DFT results

formula & symmetry & system & method & remark & result \\
\hline
ZrSi$_2$ & Cmcm, no. 63 & point defect Co$_\text{Si}$, most stable of the symmetry-inequivalent sites & optB86b-vdW on r²SCAN geometries & not checked against measurements & solution energy of Co relative to bulk Co and bulk Si 0.64 eV \\
Fe interstitial in a-Al$_2$O$_3$ & - & charge state 0, ground-state site in each structural model, averaged over models & PBEsol on r²SCAN geometries & not checked against measurements; a learned potential made the glass & solution energy referenced to bulk Fe 3.56 eV; solution energy relative to a free iron atom -2.09 eV \\
Ni2Si & Pnma & Zn on Si's site, rich limits set by the pure elements or spontaneous vacancies, ignoring other compounds & r2SCAN meta-GGA & not checked against measurements & Zn impurity formation energy in the Ni-rich limit, referenced to bulk Zn -0.77 eV; Zn impurity formation energy in the Si-rich limit, referenced to bulk Zn 0.81 eV \\
TiSi$_2$ & Fddd, no. 70 & point defect Cr$_\text{Si}$, rich limits from the elemental reference phases or the onset of spontaneous vacancy formation, neglecting secondary compound phases & r2SCAN meta-GGA & not checked against measurements & Cr impurity formation energy in the Ti-rich limit, referenced to bulk Cr 1.02 eV; Cr impurity formation energy in the Si-rich limit, referenced to bulk Cr 1.81 eV \\